Formula & Space group & System & Method & Result \\
\hline
LuFe$_2$O$_4$ & R$\bar{3}$m, #166 & spins alternating (10-10) planes & PBEsol & density of states within about 0.4 eV of the Fermi energy 0.450 states/eV per atom; largest on-site spin moment 3.246 μ_B; energy relative to the ferromagnetically initialized state -148.0 meV per Fe atom \\
TlScO2 & R-3m & - & PET-OMat-S (machine-learned potential) & wavenumber of the lowest-lying optical phonon at the Brillouin zone centre (negative if imaginary) 34.06 cm-1 \\
Bi2FeGaO6 & R3 & - & MACE-MPA-0 (machine-learned potential) & C44 38.61 GPa; Poisson's ratio (Voigt–Reuss–Hill average) 0.305; speed of sound (longitudinal, polycrystalline) 4.343 km/s; transverse wave speed c$_T$ in a polycrystalline solid 2.301 km/s; Debye temperature (elastic) 326.9 K \\
silver metaphosphate & R3m, #160 & - & PBEsol & ρ$_{calc}$ 4.531 g/cm³; avg. NN distance r$_{NN}$ 1.689 Å; cell length a 5.485 Å; average nearest-neighbor distance at the 3-coordinate P site 1.503 Å \\
InGaAl2N4 & Pm & - & PBE & minimum first-shell distance around Al 1.854 Å; longest Al bond length in the first coordination shell 1.960 Å \\
InAu3O2 & Pmma & - & LDA & density of states within about 0.4 eV of the Fermi energy 0.198 states/eV per atom \\
WMo & Imma, #74 & started as Imma & LDA & density of states within about 0.2 eV of the Fermi energy 0.534 states/eV per atom; ⟨v$_F$⟩ 7.591 10⁵ m/s \\
GeSiO$_4$ & Imm2, #44 & at 5 GPa & PET-OMat-S (machine-learned potential) & cell volume per atom 17 A^3/atom \\